Crystal & Symmetry & Case & Functional & Remark & Result \\
\hline
rutile GeO$_{2}$ & No. 136 & complex of the H interstitial and a Ge monovacancy & HSE06 & the host may rearrange around v_Ge–H_i(+1); v_Ge–H_i can rearrange into a lower defect; shallow levels aren't counted & highest stable q 1 e \\
SrZrSi2O7 & P21/c & (30-2) surface, ending in SrZrSiO4 over O, from the bulk band edges & HSE06 & - & electron affinity 0.81 eV \\
CdGa$_{4}$As$_{4}$S & No. 160 & C atom occupying an As lattice site, site 3a at 0 0 0.25 & DD-RSH-CAM & - & (0/−) charge transition level above the VBM 0.04 eV; (0/−) charge transition level below the CBM 1.39 eV \\
Dy(NO$_{3}$)$_{3}$ & No. 14 & - & HSE06 & 4f levels left out & calculated band gap of the monolayer 5.37 eV \\
Ca5Si2N6 & C2/m & Li on Ca's site, site 4h at 0 0.24 0.5, in the growth that favours it most & r²SCAN with HSE06 band edges & further charges may be stable & E$_{f}$(q = 0, E$_{F}$ = E$_{VBM}$) 1.57 eV; E$_{f}$(q = -1, E$_{F}$ = E$_{VBM}$) 2.12 eV \\
Ba$_{2}$TiS$_{4}$ & No. 11 & self-trapped hole polaron & r²SCAN+rVV10 & - & polaron binding energy 0.19 eV; level position above the VBM 0.65 eV; lattice distortion energy 0.46 eV \\
beta-Ga$_{2}$O$_{3}$ & - & complex of a Mg atom occupying a Ga lattice site and a Be atom occupying a Ga lattice site & HSE06 & - & binding energy for Fermi energy at mid-gap (isolated defects minus complex) -0.37 eV; binding energy for Fermi energy at the conduction band edge (isolated defects minus complex) -0.37 eV; binding energy for neutral defects (isolated defects minus complex) 0.70 eV \\
Ba2Pd2Ga3 & C2/m & (20-1) surface, ending in Ba over Ga & r²SCAN & - & perpendicular relaxation of the outermost barium atoms away from the slab's central plane -0.32 Å \\